Q: What does harmonic transition-state theory on r2SCAN+rVV10//rev-vdW-DF2 give for the reaction Ru(C6H6)(chd)* → Ru(chd)* + C6H6* on Ru(10-15) precovered with 11.8 H per nm² (1.69 nm² cell, chd: 1,3-cyclohexadiene) (remark: the same calculation in rev-vdW-DF2 missed its lab check on clean surfaces' barriers; may be too fast, as any rise to the separated fragments isn't counted)?
A: The log10 of the reaction probability per collision from the gas (300 °C, if the layer doesn't block it) is 0.0.

Task: estimate the harmonic transition-state theory on optB88-vdW//rev-vdW-DF2 result for the reaction SiH3N(CH3)2* → N(CH3)2* + SiH3* on Ni-terminated δ-Ni2Si(100) (axes b < a < c) precovered with 5.7 Cl per nm² (A = 1.05 nm²) (remark: the same calculation in rev-vdW-DF2 missed its lab check on clean surfaces' barriers; the layer rearranges into a higher form than its reference, and a lower one may exist; may be too fast, as any rise to the separated fragments isn't counted).
Answer: log10 of the reaction probability per collision from the gas (300 °C, if the layer doesn't block it) 0.0

Task: estimate the harmonic transition-state theory on r2SCAN+rVV10//rev-vdW-DF2 result for the reaction AlH3(N(CH3)3)* → AlH3* + N(CH3)3* on Mo(110) precovered with 3.6 N(CH3)2 per nm² (A = 1.12 nm²) (remark: the same calculation in rev-vdW-DF2 missed its lab check on clean surfaces' barriers; the layer rearranges into a higher form than its reference, and a lower one may exist; no saddle, and the path may rise further; may be too fast, as any rise to the separated fragments isn't counted).
Answer: log10 of the reaction probability per collision from the gas (300 °C, if the layer doesn't block it) 0.0

Q: What does harmonic transition-state theory on RPBE//rev-vdW-DF2 give for the reaction Ti(CH3CH(CH3)O)4* → Ti(CH3CH(CH3)O)3* + CH3CH(CH3)O* on Si-terminated C54-TiSi2(111) precovered with 3.3 N(CH3)2 per nm² (A = 1.82 nm²) (remark: only an estimate, as no saddle converged; may be too fast, as any rise to the separated fragments isn't counted)?
A: The log10 of the reaction probability per collision from the gas (300 °C, if the layer doesn't block it) is -35.4.

Task: estimate the harmonic transition-state theory on optB88-vdW//rev-vdW-DF2 result for the reaction Rh(Me-amd)(CO)2* → Rh(Me-amd)(CO)* + CO* on Rh(111) precovered with 23.5 B per nm² (1.57 nm² cell, Me-amd: N,N'-dimethylacetamidinate) (remark: the same calculation in rev-vdW-DF2 missed its lab check on clean surfaces' barriers; the layer has a lower arrangement that the search missed; the surface itself rearranges; the search may have missed a lower arrangement of the layer; may be too fast, as any rise to the separated fragments isn't counted).
Answer: log10 of the reaction probability per collision from the gas (300 °C) 0.0

Q: What does harmonic transition-state theory on RPBE//rev-vdW-DF2 give for the splitting of surface-bound HCOOH into surface-bound HCOO and H on the iridium (111) surface already carrying 1.2 ethylcyclopentadienyl ligands per square nanometer (A = 1.61 nm²) (remark: any barrier to entering the layer is left out)?
A: The log10 of the reaction probability per collision from the gas (300 °C, if the layer doesn't block it) is -6.1.

Q: What does harmonic transition-state theory on rev-vdW-DF2 give for the reaction WOCl4* → WCl4* + O* on Si-terminated tetragonal WSi2(112) precovered with 14.5 Si per nm² (1.24 nm² cell) (remark: this method missed its lab check on clean surfaces' barriers; the barrier may be too high, as the path starts above the reactants' lowest state; the saddle has no imaginary mode on a rigid slab; the search may have missed a lower arrangement of the layer; further bonds break past the saddle)?
A: The log10 of the reaction probability per collision from the gas (300 °C) is 0.0.

Q: What does harmonic transition-state theory on RPBE//rev-vdW-DF2 give for the reaction Mo((CH3)3CN)2(N(CH3)2)2* → Mo((CH3)3CN)2(CH3NCH2)(N(CH3)2)* + H* on Si-terminated tetragonal MoSi2(112) precovered with 3.6 I per nm² (A = 1.65 nm²) (remark: any barrier to entering the layer is left out; may be too fast, as any rise to the separated fragments isn't counted)?
A: The log10 of the reaction probability per collision from the gas (300 °C, if the layer doesn't block it) is -36.3.

Task: estimate the harmonic transition-state theory on RPBE//rev-vdW-DF2 result for the reaction AlH3(N(CH3)3)* → AlH3* + N(CH3)3* on Al/Ni-terminated NiAl(110) precovered with 3.0 (EtCp) per nm² (A = 1.64 nm²) (remark: the layer rearranges into a higher form than its reference, and a lower one may exist; any barrier to entering the layer is left out; only an estimate, as no saddle converged; may be too fast, as any rise to the separated fragments isn't counted).
Answer: log10 of the reaction probability per collision from the gas (300 °C, if the layer doesn't block it) -14.7

Task: estimate the harmonic transition-state theory on RPBE//rev-vdW-DF2 result for the reaction TaF5* → TaF4* + F* on Al-terminated Al3Ta(110) precovered with 3.6 CH3CH(CH2)CH3 per nm² (1.4 nm² cell) (remark: the layer rearranges into a higher form than its reference, and a lower one may exist; any barrier to entering the layer is left out; may be too fast, as any rise to the separated fragments isn't counted).
Answer: log10 of the reaction probability per collision from the gas (300 °C, if the layer doesn't block it) -15.0

Task: estimate the harmonic transition-state theory on RPBE//rev-vdW-DF2 result for SiH₄* → SiH₃* + H* on Co/Si-terminated CoSi(100) with 2.6 acac per nm² (1.56 nm² cell, acac: acetylacetonate) (remark: the barrier may be too high, as the path starts above the reactants' lowest state; any barrier to entering the layer is left out).
Answer: log10 of the reaction probability per collision from the gas (300 °C, if the layer doesn't block it) -5.6

Q: What does harmonic transition-state theory on RPBE//rev-vdW-DF2 give for the reaction SiCl₄* → SiCl₃* + Cl* on Si-terminated IrSi(011) (axes b < a < c) precovered with 19.1 Ir per nm² (A = 1.57 nm²) (remark: may be too fast, as any rise to the separated fragments isn't counted)?
A: The log10 of the reaction probability per collision from the gas (300 °C) is -11.3.